First-principles data

crystal, system, method, remark, result
bcc Mo Σ17 (1 -5 5)/(-7 -1 1) asymmetric grain boundary (61.9°) with interstitial O, "site ranked 19 of 60 from the most stable by a learned potential, 0.71 solute atoms per nm²", r2SCAN + Landauer transport, this method missed its lab check on pure metals' clean boundaries, excess specific resistance relative to the clean boundary -0.027 fΩ m²; AR 0.925 fΩ m²; mean electron reflection probability for incidence from the (1 -5 5) grain 51.3 %; mean electron reflection probability for incidence from the (-7 -1 1) grain 54.0 %; specific Landauer conductance (per unit area) 0.5691 ×10¹⁵ S/m²
Al substituting for Ru at the Σ5 (210)[001] symmetric tilt grain boundary in CsCl-type RuAl, 2.51 solute atoms per nm², LAK + Landauer transport, the same calculation in r2SCAN missed its lab check on pure metals' clean boundaries; may not be converged, excess specific resistance relative to the clean boundary 0.72 fΩ m²; AR 2.67 fΩ m²; mean electron reflectance 78.0 %; specific Landauer conductance (per unit area) 0.2924 ×10¹⁵ S/m²
Mg segregated to the Σ7 (21-30)[0001] symmetric tilt GB in hexagonal close-packed Ru, "substituting for Ru, 1.64 solute atoms per nm²", r2SCAN + Landauer transport, this method missed its lab check on pure metals' clean boundaries; may not be converged, excess specific resistance relative to the clean boundary 0.154 fΩ m²; AR 0.730 fΩ m²; mean electron reflectance 51.7 %; specific Landauer conductance (per unit area) 0.7083 ×10¹⁵ S/m²
interstitial H at the Σ7 (321)[-111] symmetric tilt grain boundary in CsCl-type NiAl, 3.26 solute atoms per nm², r2SCAN + Landauer transport, this method missed its lab check on pure metals' clean boundaries; may not be converged, excess specific resistance relative to the clean boundary -0.113 fΩ m²; AR 0.627 fΩ m²; mean electron reflectance 39.6 %; specific Landauer conductance (per unit area) 0.6319 ×10¹⁵ S/m²
Cl at the Σ7 (321)[-111] symmetric tilt grain boundary in fcc Cu, "substituting for Cu, 1.05 solute atoms per nm²", LAK + Landauer transport, the same calculation in r2SCAN missed its lab check on pure metals' clean boundaries; may not be converged, excess specific resistance relative to the clean boundary 0.152 fΩ m²; AR 0.314 fΩ m²; mean electron reflectance 26.4 %; specific Landauer conductance (per unit area) 0.8408 ×10¹⁵ S/m²
fcc Ir Σ5(001) twist GB with P solute, "substituting for Ir, 2.71 solute atoms per nm²", LAK + Landauer transport, the same calculation in r2SCAN missed its lab check on pure metals' clean boundaries; the solute changed the boundary's structure; may not be converged, excess specific resistance relative to the clean boundary 0.231 fΩ m²; AR 0.855 fΩ m²; mean electron reflectance 63.0 %; specific Landauer conductance (per unit area) 0.7371 ×10¹⁵ S/m²
W at the Σ5 (210)[001] symmetric tilt grain boundary in fcc Rh, "substituting for Rh, 3.1 solute atoms per nm²", LAK + Landauer transport, the same calculation in r2SCAN missed its lab check on pure metals' clean boundaries; may not be converged, excess specific resistance relative to the clean boundary 0.157 fΩ m²; AR 0.459 fΩ m²; mean electron reflectance 52.1 %; specific Landauer conductance (per unit area) 1.135 ×10¹⁵ S/m²
B at the Σ9 (114)[1-10] symmetric tilt grain boundary in bcc W, "interstitial, 1.17 solute atoms per nm²", LAK + Landauer transport, the same calculation in r2SCAN missed its lab check on pure metals' clean boundaries; may not be converged, excess specific resistance relative to the clean boundary -0.050 fΩ m²; AR 1.49 fΩ m²; mean electron reflectance 53.4 %; specific Landauer conductance (per unit area) 0.3573 ×10¹⁵ S/m²
Ti substituting for Co at the Σ11 (113)[1-10] symmetric tilt grain boundary in fluorite CoSi2, 1.07 solute atoms per nm², LAK + Landauer transport, the same calculation in r2SCAN missed its lab check on pure metals' clean boundaries; may not be converged, excess specific resistance relative to the clean boundary -0.17 fΩ m²; AR 1.89 fΩ m²; mean electron reflectance 60.1 %; specific Landauer conductance (per unit area) 0.3171 ×10¹⁵ S/m²
Ru substituting for Si at the (011) twin boundary in C54 TiSi2, "3.53 solute atoms per nm², with a the shortest axis and c the longest", LAK + Landauer transport, the same calculation in r2SCAN missed its lab check on pure metals' clean boundaries; may not be converged, excess specific resistance relative to the clean boundary 1.16 fΩ m²; AR 1.98 fΩ m²; mean electron reflectance 54.9 %; specific Landauer conductance (per unit area) 0.2777 ×10¹⁵ S/m²